Computed values

At the DFT-PBEsol level, the (101) surface of hafnium monosilicide (Cmcm) shows a γ_surf of 1.80 J m-2.
According to r2SCAN+rVV10, the (001) surface of Ag2CdSnSe2S2 (C2) has a γ_surf of 0.57 J m-2.
According to DFT-r2SCAN, the (001) surface of TmAl2Ge2 (P4/nmm) has a γ_surf of 0.82 J m-2.
At the DFT-r2SCAN level, the (310) surface of Ti4V2Ga2Ge4C3 (Cmc21) shows a γ_surf of 1.51 J m-2.
At the DFT-r2SCAN level, the (100) surface of LaAlBr6 (P4122) shows a γ_surf of 0.12 J m-2.
According to r2SCAN+rVV10, the (011) surface of ordered GeSe0.875S0.125 (Cc) has a γ_surf of 0.42 J m-2.
At the r2SCAN+U level, the (221) surface of Li2FeAlO4 (C2221) (remark: may be polar) shows a γ_surf of 1.41 J m-2.
At the r2SCAN+U+rVV10 level, the (010) surface of Cu2O (Cccm) (remark: may be polar) shows a γ_surf of 0.94 J m-2.
According to r2SCAN+rVV10, the (310) surface of spinel CdSc2S4 has a γ_surf of 0.90 J m-2.
At the DFT-r2SCAN level, the (11-20) surface of ZnH(OH) (P3m1) shows a γ_surf of 0.38 J m-2.
At the DFT-r2SCAN level, the (20-25) surface of CaY7Ag2GeSi6As3 (R3m) shows a γ_surf of 0.94 J m-2.
According to DFT-r2SCAN, the (110) surface of β-zirconium molybdate has a γ_surf of 0.56 J m-2.
According to r2SCAN+rVV10, the (010) surface of Cs5B2C4 (C2221) has a γ_surf of 0.09 J m-2.
According to r2SCAN+rVV10, the (101) surface of KBa4Sr3Bi3Te3 (P21/m) has a γ_surf of 0.48 J m-2.
According to DFT-r2SCAN, the (100) surface of Hf2MnIr (P4/mmm) (spin-unpolarized) has a γ_surf of 2.56 J m-2.
According to r2SCAN+rVV10, the (101) surface of BaSn2Bi (P4/mmm) (remark: perhaps lowered by a distortion) has a γ_surf of 0.39 J m-2.
According to DFT-r2SCAN, the (110) surface of Ni2ZnGa (Fm-3m) (spin-unpolarized) has a γ_surf of 1.49 J m-2.
According to DFT-r2SCAN, the (110) surface of Sc3AsS3 (P41) has a γ_surf of 0.58 J m-2.
According to r2SCAN+rVV10, the (02-21) surface of Sr7V4O17 (R-3m) (remark: may be polar) has a γ_surf of 0.86 J m-2.
At the r2SCAN+U level, the (001) surface of nickel tellurite (Pnma) shows a γ_surf of 0.43 J m-2.
At the DFT-r2SCAN level, the (105) surface of Cu2CdGe4S10 (I-42d) (another cut) (remark: may be polar) shows a γ_surf of 0.54 J m-2.
At the r2SCAN+rVV10 level, the (10-1) surface of Al5As3S3 (P21) shows a γ_surf of 0.67 J m-2.
At the r2SCAN+rVV10 level, the (20-1) surface of LiCa2IBr2ClF (P21/m) (remark: perhaps lowered by a distortion) shows a γ_surf of 0.23 J m-2.
At the DFT-r2SCAN level, the (01-12) surface of MgNi3Cu2 (R3m) shows a γ_surf of 1.78 J m-2.